Calculated properties

With r2SCAN meta-GGA, we obtain for a (1 0 0)-oriented surface of Li3MoO4(OH) (P-1, no. 2) a surface energy of 0.48 J m⁻².